Simulation summary

We ran PBEsol on Au₄Ge₄Bi₃Sb (P3m1) (remark: doubtful: the cell and its end members may not have kept one structure) and found that its energy of mixing from AuGeBi and AuGeSb in the P3m1 structure is 3.510 meV/atom.